According to HSE, Cu incorporated on the Si sublattice in 3C-silicon carbide (F-43m, no. 216) (3C polytype, charge 0, spin 3/2, about Td symmetry, nucleus: Si with 4 C at 1.88 to 1.89 Å, 6.17 Å from the atom with the most spin, mean of 12 alike) (remark: the isotropic part lacks core polarization) has a smallest-magnitude principal value of the ²⁹Si hyperfine tensor of -0.02 MHz, a ²⁹Si A-tensor principal component of second-largest magnitude of 0.04 MHz and a ²⁹Si HF tensor principal value Aii (largest in magnitude) of -0.82 MHz. At the HSE level, a Rh interstitial defect in β-silicon nitride (charge -2, spin 1/2, about C3h symmetry, nucleus: Si with 4 N at 1.73 to 1.75 Å, 3.08 Å from the atom with the most spin, mean of 6 alike) (remark: this charge is never the stable one; the isotropic part lacks core polarization) shows a smallest-magnitude principal value of the ²⁹Si hyperfine tensor of 1.92 MHz, a ²⁹Si A-tensor principal component of second-largest magnitude of 2.70 MHz and a ²⁹Si HF tensor principal value Aii (largest in magnitude) of 2.91 MHz. At the HSE level, Ga on a lattice site next to a Cr interstitial defect in diamond cubic silicon (charge +1, spin 2, about Cs symmetry, nucleus: Si with 3 Si at 2.34 to 2.39 Å, 1 Ga at 2.45 Å and 1 Cr at 2.76 Å, 2.76 Å from the atom with the most spin) (remark: the isotropic part lacks core polarization) shows a smallest-magnitude principal value of the ²⁹Si hyperfine tensor of -1.80 MHz, a ²⁹Si A-tensor principal component of second-largest magnitude of -1.94 MHz and a ²⁹Si HF tensor principal value Aii (largest in magnitude) of -8.07 MHz. According to HSE, Sn incorporated on the Ge sublattice next to the Si vacancy in zinc-blende Si0.5Ge0.5 (an ordered alloy, charge +1, spin 1/2, about Cs symmetry, nucleus: Si with 3 Ge at 2.39 to 2.44 Å and 1 Sn at 2.68 Å, 5.86 Å from the atom with the most spin) (remark: sensitive to the k-mesh; the isotropic part lacks core polarization) has a smallest-magnitude principal value of the ²⁹Si hyperfine tensor of -45.7 MHz, a ²⁹Si A-tensor principal component of second-largest magnitude of -46.3 MHz and a ²⁹Si HF tensor principal value Aii (largest in magnitude) of -73.2 MHz. According to HSE, C incorporated on the Si sublattice next to S incorporated on the O sublattice in α-quartz silica (charge -1, spin 1/2, about C1 symmetry, nucleus: Si with 4 O at 1.61 to 1.63 Å, 2.62 Å from the atom with the most spin) (remark: a lower, rearranged state exists; the isotropic part lacks core polarization) has a smallest-magnitude principal value of the ²⁹Si hyperfine tensor of -4.14 MHz, a ²⁹Si A-tensor principal component of second-largest magnitude of -4.41 MHz and a ²⁹Si HF tensor principal value Aii (largest in magnitude) of -9.18 MHz. At the HSE level, Co incorporated on the Hf sublattice in hafnium silicate (I41/amd, no. 141) (charge -2, spin 3/2, about Cs symmetry, nucleus: Si with 4 O at 1.60 to 1.63 Å, 3.49 Å from the atom with the most spin) (remark: the isotropic part lacks core polarization) shows a smallest-magnitude principal value of the ²⁹Si hyperfine tensor of -2.42 MHz, a ²⁹Si A-tensor principal component of second-largest magnitude of -2.56 MHz and a ²⁹Si HF tensor principal value Aii (largest in magnitude) of -4.08 MHz.